First-principles data

Compound	Functional	Remark	Base-10 logarithm of the desorption rate constant in s⁻¹ at 200 °C	Base-10 logarithm of the desorption rate constant in s⁻¹ at 300 °C	Base-10 logarithm of the desorption rate constant in s⁻¹ at 400 °C
NH3 adsorbed on Al/Cu-terminated θ-CuAl2 (101) slab	detailed balance with unit sticking on RPBE//rev-vdW-DF2	the same calculation in rev-vdW-DF2 missed its lab check on binding energies	11.1	11.8	12.3
SiI2/HfSi(210) (Si termination, lattice parameters b < c < a)	detailed balance with unit sticking on RPBE//rev-vdW-DF2	the same calculation in rev-vdW-DF2 missed its lab check on binding energies	-4.9	-1.1	1.5